Calculated properties

Calculations on the (110) facet of B2 KI (film thickness 12.3 Å) with PBE+D4 yield a conduction band minimum below the vacuum level of 2.00 eV. Experimentally, KI (Fm-3m) has an electron affinity of 1.1 eV.